DFT results

tetragonal LaCoGa3 intermetallic (I4mm); LAK; DOS near EF (about ±0.2 eV): 0.769 states/eV per atom
Au6LiAg (Cmmm), -1.5% uniaxial strain along [010]; GGA-PBEsol; DOS near EF (about ±0.2 eV): 0.280 states/eV per atom; E(ε) − E(0): 0.575 meV atom⁻¹; uniaxial stress (tension positive): -0.791 GPa
cubic Ir2MgGa intermetallic (Fm-3m); GGA-PBEsol; DOS near EF (about ±0.2 eV): 0.292 states/eV per atom; average band velocity magnitude at EF: 8.839 10⁵ m/s; orientationally averaged unscreened plasma frequency: 6.880 eV; mean ρ0 × λ over crystal directions: 10.66 10⁻¹⁶ Ω m²
orthorhombic CaAg3Ga2 intermetallic (Cmmm); HSEsol+SOC; DOS near EF (about ±0.2 eV): 0.251 states/eV per atom
Cu3Sn (Pm-3m); optB88-vdW; DOS near EF (about ±0.2 eV): 0.315 states/eV per atom; average band velocity magnitude at EF: 10.47 10⁵ m/s
rhombohedral niobium sulfide (NbS2) (R-3m), P = 0.5 GPa; GFN1-xTB (tight binding); DOS near EF (about ±0.2 eV): 1.069 states/eV per atom; average band velocity magnitude at EF: 2.003 10⁵ m/s
orthorhombic V2Zn5In intermetallic (C222); r²SCAN; DOS near EF (about ±0.2 eV): 0.343 states/eV per atom; spin polarisation of the electronic states near the Fermi level: -87.52 %; largest atomic spin magnetic moment: 2.250 μB
NbFe2Ni (P4/mmm), at 2.5 GPa; PBEsol+SOC; DOS near EF (about ±0.2 eV): 0.761 states/eV per atom; largest atomic spin magnetic moment: 1.569 μB; maximum absolute local orbital moment: 0.049 μB